Computed values

Task: estimate the rigid-ion Morse (force field) result for MgZn2O3 (space group P3m1, trigonal).
Answer: volume 11.8 Å³ per atom

Q: What does PBE+D3(BJ) give for Ca3BiTaO7 (space group I4mm, tetragonal) (at a pressure of 0.5 GPa)?
A: The volume is 16.0 Å³ per atom.